{"compound": "In₃GaAl₂As₅P", "space_group": "Cm, monoclinic", "method": "LDA", "remark": "doubtful: it includes the strain energy of another functional's geometry", "mixing enthalpy with respect to Cm In₃GaAl₂As₆ and Cm In₃GaAl₂P₆ [meV/atom]": -0.211}